DFT results

HfIr₅Y₄ (P4/mmm) | DFT-r2SCAN | absorption of a small sphere in water (400 to 700 nm) 22 μm²/μm³ | absorption of a small sphere in water (700 to 1350 nm) 4.9 μm²/μm³
Ge₂IrSr₂ (C2/m) | DFT-r2SCAN | absorption of a small sphere in water (400 to 700 nm) 20 μm²/μm³ | absorption of a small sphere in water (700 to 1350 nm) 7.7 μm²/μm³